Simulation summary

Calculations on Cs2HgGeO4 (space group I-4) with r2SCANh yield a calculated E_gap of 2.94 eV.

Calculations on Rb3CuO3 (space group P63/m) with r2SCAN meta-GGA yield a calculated E_gap of 0.90 eV.